{"compound": "F-43m ZnTe with [As_Te] = 1.1×10²¹ cm⁻³ (6.25% of Te sites)", "system": "without spin-orbit coupling, r2SCAN+rVV10 cell size and shape kept as before doping, periodically spaced neutral dopants", "method": "LAK on r2SCAN geometries", "remark": "not checked against measurements", "no. of itinerant holes per dopant atom": 1}
{"compound": "Re substituted at the Ru position in non-crystalline Ru50Ti50", "system": "avg. over sites", "method": "RPBE on r2SCAN geometries", "remark": "not checked against measurements; a learned potential made the glass; sites were chosen for an easy hop of the host's atom", "solute–vacancy binding energy for an adjacent Ru vacancy (positive = attraction) [eV]": -0.04, "Em into a neighbouring V_Ru [eV]": 0.69}
{"compound": "bare TiN(100)", "system": "one impact of a neutral 25 eV Kr atom, incident along the normal, aimed at a point 0.1 Å from the highest Ti atom, on a line that passes 0.10 Å from Ti 0.2 Å below the top and 0.10 Å from N 2.2 Å below the top, slab at 0 K, depths below the host's highest atom, negative above it", "method": "r2SCAN molecular dynamics", "remark": "one trajectory, not a mean", "projectile nearest-neighbour distance after 1.3 fs [Å]": 4.38, "projectile nearest-neighbour distance after 9.8 fs [Å]": 3.73, "projectile nearest-neighbour distance after 18.4 fs [Å]": 3.08, "projectile nearest-neighbour distance after 27 fs [Å]": 2.43, "projectile nearest-neighbour distance after 36.1 fs [Å]": 1.84, "projectile nearest-neighbour distance after 40.5 fs [Å]": 1.72}
{"compound": "hafnium(IV) oxide (HfO2)", "space_group": "Pca21, orthorhombic", "system": "C at the O position next to C at the O position, charge +1, spin 1/2, on the O site with 4 Hf at a mean 2.18 Å and the O site with 4 Hf at a mean 2.18 Å, about C1 symmetry, nucleus: O with 3 Hf at 2.05 to 2.12 Å, 2.7 Å from the atom with the most spin", "method": "HSE06", "remark": "the electron may be partly the host's own", "isotropic hyperfine parameter a for ¹⁷O [MHz]": -8.68, "anisotropic ¹⁷O hyperfine coupling constant b (A∥ = a + 2b) [MHz]": -4.03, "oxygen-17 quadrupole coupling constant (QCC) [MHz]": 1.43, "EFG asymmetry (Vxx − Vyy)/Vzz": 0.57, "spin density integrated over the atom's Voronoi cell [electrons]": 0.029, "s-projected spin magnetization within the atom's PAW sphere [electrons]": 0.001}
{"compound": "clean AlN(10-10)", "system": "etch step *AlCl2 + Cl2(g) → *AlCl2-Cl + Cl (on 1 Al and 1 N), where Cl is shared with Al (Cl2 splitting its Cl-Cl bond; once the site has reacted with 2 Cl2), simulation cell with a 0.93 nm² cross-section parallel to the surface", "method": "ωB97M-V//r2SCAN+rVV10", "remark": "not checked against measurements; other bonds change too; the product is barely a minimum; the product isn't quite the equation's", "reaction energy from the separated reactants to the product [eV]": -3.20}
{"compound": "gas-phase dissociative ionization e⁻ + SnMe(OMe)2 → SnMe(OMe) + OCH3⁺ (rearranged) + 2 e⁻", "method": "CCSD(T)//ωB97X-D3(BJ)", "remark": "not checked against measurements", "thermochemical onset at 0 K [eV]": 9.00}
{"compound": "Si(001)/SiO2/Hf0.5Zr0.5O2 stack", "system": "Si atom (bonded to 4 O at 1.59 to 1.69 Å; 2.5 Å from the defect's centre; 0.9 Å into the amorphous SiO2 from the SiO2/Hf0.5Zr0.5O2 interface nearest the channel's lower face) at interstitial H (charge -1; 1.6 Å into the amorphous Hf0.5Zr0.5O2 from the SiO2/Hf0.5Zr0.5O2 interface nearest the channel's lower face) in a stack", "method": "HSE06 ΔSCF", "remark": "atoms' shifts narrowly missed their lab check; one small model of the interface; includes a wider rearrangement of the stack; the frozen core made Si's shifts 12% too large in test molecules", "change in the same atom's Si 2p binding energy on introducing the defect [eV]": -0.18}
{"compound": "amorphous Ga-Zn oxide (Ga:Zn = 2:1)", "system": "Ga atom (bonded to 5 O; 2.46 Å from the defect) at interstitial H (charge +1; as a hydroxyl; nearest metals Ga at 2.3 Å, Ga at 2.5 Å, Ga at 2.5 Å, Ga at 2.7 Å and Zn at 2.8 Å)", "method": "HSE06 on r2SCAN geometries", "remark": "such values missed their lab check; a learned potential made the glass; includes a lasting rearrangement of the glass", "C_Q(⁷¹Ga) [MHz]": 14.4}
{"compound": "amorphous In-Ga-Zn oxide (In:Ga:Zn = 3:1:1)", "system": "O atom (neighbours In at 2.15 Å (which has 5 O), In at 2.17 Å (5 O), In at 2.27 Å (6 O), In at 2.38 Å (6 O); 2.65 Å from the defect) at an O vacancy (charge +2; the missing O was bonded to 4 In; nearest metals In at 2.2 Å, In at 2.4 Å, In at 2.5 Å, In at 2.8 Å and Zn at 3.3 Å)", "method": "r2SCAN with a full core hole", "remark": "such values missed their lab check; a learned potential made the glass; includes a lasting rearrangement of the glass", "O K-edge absorption onset shift relative to the same atom without the defect [eV]": -0.38, "O K-edge XAS centroid shift vs. the same atom in the defect-free structure [eV]": -0.33}
{"compound": "(0001) face of wurtzite-structure ZnO after hydroxylation, carrying 5.6 OH bridges per nm²", "system": "surface Zn atom (bonded to 4 O; 1.2 Å below the adsorbate-free surface's top heavy atom; one of 3 alike) beside reacted SiHCl3 (split into Cl2HSi (on O) and Cl (on Zn)), at a coverage of 0.92/nm²", "method": "r2SCAN ΔSCF on r2SCAN+rVV10 geometries", "remark": "its lab check passed, but had no case like this; the slab has an unscreened polarization field; the slab's own field lowers the top's lines by roughly 0.2 eV against the substrate's; other products may be lower", "ΔEB(Zn 2p3/2) relative to the substrate line [eV]": 0.55, "Zn 2p3/2 initial-state shift vs. the substrate line [eV]": 0.33}
{"compound": "bond-breaking step SiH(CH3)3* → Si(CH3)3* + H* on bromine-precovered molybdenum (110), 5.3 Br nm⁻²", "system": "1.12 nm² of surface per periodic cell", "method": "harmonic transition-state theory on RPBE//rev-vdW-DF2", "remark": "the layer rearranges into a higher form than its reference, and a lower one may exist; any barrier to entering the layer is left out; may be too fast, as any rise to the separated fragments isn't counted", "log10 of the unblocked reaction probability per gas-surface encounter at 300 °C (no blocking by the layer)": -15.4}
{"compound": "the gas-phase ligand exchange MoH(O)2I + SiH4 → MoH2(O)2 + SiH3I", "method": "transition-state theory with Eckart tunneling on CCSD(T)//ωB97X-D3(BJ)", "remark": "not checked against measurements; its basis overbinds saddles with such heavy atoms, so the barrier is probably too low", "base-10 logarithm of the limiting high-pressure rate constant k∞ in cm³ molecule⁻¹ s⁻¹ at 100 °C": -25.4, "base-10 logarithm of the limiting high-pressure rate constant k∞ in cm³ molecule⁻¹ s⁻¹ at 200 °C": -22.9, "base-10 logarithm of the limiting high-pressure rate constant k∞ in cm³ molecule⁻¹ s⁻¹ at 300 °C": -21.2, "base-10 logarithm of the limiting high-pressure rate constant k∞ in cm³ molecule⁻¹ s⁻¹ at 400 °C": -20.0}
{"compound": "clean TiC(100) surface", "system": "ordered monolayer of the phosphonic acid C8H19O3P (R-PO(OH)2 → RPO3H* + ½ H2, R = octyl)", "method": "BEEF-vdW on rev-vdW-DF2 geometries", "remark": "not checked against measurements; a small difference, which magnifies errors", "differential reaction energy per molecule from 3.06 to 3.57 molecules/nm² (negative = favorable) [eV]": -2.1, "differential reaction energy per molecule from 3.57 to 4.29 molecules/nm² (negative = favorable) [eV]": -1.1}
{"compound": "diplatinum silicide (Pt2Si)", "space_group": "I4/mmm, tetragonal", "system": "(011)[11-1] shear loading, all other σij = 0", "method": "r2SCAN", "remark": "not checked against measurements; the crystal gives way abruptly", "engineering shear strain at peak shear stress [%]": 5.2}
{"compound": "gas-phase protolysis InCp + CH3SH → In(CH3S) + CpH", "method": "CCSD(T)//ωB97X-D3(BJ)", "remark": "the same calculation in ωB97M-V missed its lab check on activation energies; its basis overbinds saddles with such heavy atoms, so the barrier is probably too low", "enthalpy of the singlet transition state relative to the separated reactants at 298 K [kJ mol⁻¹]": 68.9}
{"compound": "N-substituted t-phase Hf0.5Zr0.5O2 (space group P42/nmc), 3.12% of anion sites N, 1.56% of O sites vacant for charge compensation", "system": "epitaxially strained to the (001) plane of the polar phase at -2% biaxial strain, in its own lowest-energy orientation, single Hf16Zr16O61N2 SQS", "method": "PBEsol", "remark": "not checked against measurements; the tetragonal cell is distorted, and is tetragonal only on average", "one third of the trace of the optical dielectric tensor": 5.48}
{"compound": "polar o-ZrO2 co-doped on the cation sublattice with Y (6.25%) and W (3.12%)", "system": "fully relaxed, one Zr29Y2WO64 SQS, uniform switching through the tetragonal P4_2/nmc structure", "method": "LDA", "remark": "not checked against measurements", "polarisation switching barrier [meV per formula unit]": 36.7, "energy offset of the reversed-polarization state from the starting state, without dopant migration [meV per formula unit]": -5.3, "half of the polarisation reversal 2P_s along the c-axis [μC cm⁻²]": 55.4}
{"compound": "aluminum and vanadium co-doped HfO2, monoclinic P21/c polymorph, 6.25% and 6.25% of cation sites respectively", "system": "fully relaxed, single Hf28Al2V2O64 SQS", "method": "HSE06 on r2SCAN+rVV10 geometries", "remark": "not checked against measurements", "calculated band-gap energy (counting any defect levels) [eV]": 3.27}
{"compound": "N_i point defect near the SiO2-on-Si3N4 interface", "system": "defect bonded to 1 O and 1 Si at q = 0 and to 1 O and 2 Si at q = -1, located in amorphous SiO2 5.6 Å from interface 1", "method": "HSE06", "remark": "one site in one model; this method missed its lab check; includes rebonding", "vertical defect level above the valence band edge of amorphous Si3N4, charge state 0 to -1 [eV]": 4.12, "E_relax after vertical transition (0 → -1) [eV]": 1.49, "vertical defect level above the valence band edge of amorphous Si3N4, charge state -1 to 0 [eV]": 0.72, "E_relax after vertical transition (-1 → 0) [eV]": 1.91, "mass-weighted structural difference between the equilibrium geometries in charge states 0 and -1 [amu^½ Å]": 4.0}
{"compound": "amorphous In-Ga-Zn oxide (In:Ga:Zn = 3:2:1)", "system": "O atom (bonded to 2 In and 2 Ga; 3.08 Å from the defect) at an O vacancy holding one H (charge +1; as H on metal; the missing O was bonded to 1 In, 1 Ga and 1 Zn; nearest metals Ga at 1.8 Å, Zn at 1.9 Å, In at 2.3 Å, Ga at 3.2 Å and Ga at 3.5 Å)", "method": "r2SCAN", "remark": "such values missed their lab check; a learned potential made the glass", "¹⁷O quadrupolar coupling constant C_Q [MHz]": 2.57, "electric-field-gradient (EFG) asymmetry η": 0.81}
{"compound": "Ta(CH3)3Cl2 → N2H4 thermal ALD cycle for TaN on N-terminated ε-TaN(10-11)", "system": "doses: 10 Pa for 2 s then 100 Pa for 10 s, with 5 s purges", "method": "a mean-field microkinetic model on rev-vdW-DF2 (worse than guessing on published processes)", "remark": "this model missed its lab check; the model lacks some of a nitride's states, so a lack of growth may be false; growth from the precursor alone may be false; the model has no sink for the precursor's carbon, so any that stays limits growth; no growth of TaN, with solid C favoured; that may be false, as this functional puts deposition too far uphill", "net N loading per cycle at T = 100 °C [atoms/nm²]": 0.00, "net Ta loading per cycle at T = 100 °C [atoms/nm²]": 0.00}
{"compound": "Ge(111), with one F on each top Ge atom", "system": "etch step Br2(g) → Br (on a further Ge) + Br (on a further Ge), with the surface's Ge-Ge and Ge-Ge parted, and Ge-F formed, and Ge-F parted (the first reaction of Br2 near the Ge-Ge back bond of (*Ge)GeF3; once the site has reacted with 2 F2), 1.25 nm² cell", "method": "RPBE//r2SCAN+rVV10", "remark": "r2SCAN+rVV10 missed its lab check on barriers; an adsorbed atom starts beneath the surface; another bond may react more easily", "activation barrier relative to the adsorbed state [eV]": 0.94, "relative energy of the transition state, with the separated reactants as zero [eV]": 1.58, "reverse reaction barrier [eV]": 1.35, "highest overall barrier between any state and a later state on the energy profile [eV]": 1.58}
{"compound": "intermediate in the aqueous cleavage of the Mo-N bond of MoO2(OH)-NHMoO2OH (a cluster model of the oxidised surface of a nitride of Mo) by HF", "system": "3 further explicit waters, etchant at 1 mol/L, a path on which the metal first binds the new group; at this point: with the bond whole and a new group other than water on the metal", "method": "B3LYP-D4/C-PCM", "Mo–N distance to the leaving group [Å]": 2.182, "new-bond length d(Mo–F) [Å]": 1.902, "entering group–reaction centre–leaving group bond angle [deg]": 154}
{"compound": "bare Cu(100)", "system": "O atom (bonded to C, and to Cu of the surface) of intact adsorbed acetic acid, coverage 0.99 per nm²", "method": "RPBE ΔSCF on r2SCAN+rVV10 geometries", "O 1s binding energy (referenced to the Fermi level, calibrated to one measured line) [eV]": 532.21}